Calculated properties

Task: estimate the hybrid DFT (HSE06) result for Rb₂Ga₂Sb₂O₇ in P3̄m1.
Answer: calculated direct band gap 4.75 eV

Task: estimate the r²SCAN+U result for MnBr2 in I-42d.
Answer: E_f -1.21 eV/atom
Measurements on MnBr2 (C6, P-3m1) find a formation enthalpy of -385.8 kJ/mol, or -1.333 eV/atom (298.15 K).

Task: estimate the DFT (r2SCAN) result for Na₂PdSn₂ in I4₁/amd.
Answer: width of the hyperbolic energy window 0.00 eV, CIELAB chroma 2, CIE L* 73, a* value 1, color coordinate b* -1 and lowest plasma energy ħω_p over all polarisations 4.48 eV

Q: What does G0W0 with spin-orbit coupling give for Tl₃PO₄ in P6₃?
A: The calculated bandgap is 4.25 eV.

Task: estimate the r²SCAN+rVV10, from the Fermi surface result for HoCCl in C2/m.
Answer: directionally averaged Drude plasma energy 4.07 eV

Task: estimate the DFT (r2SCAN) result for NdNbO₄ in C2/c.
Answer: G 49 GPa and tensile modulus 130 GPa

Task: estimate the hybrid DFT (HSE06) result for MgZn(CN₂)₂ in C2/m.
Answer: calculated direct band gap 4.41 eV and density ρ 3.25 g/cm^3

Q: What does DFT (r2SCAN) give for Y2Ru2I in R-3m (remark: the magnetic order is undecided)?
A: The net magnetization is 0.24 μ_B/atom.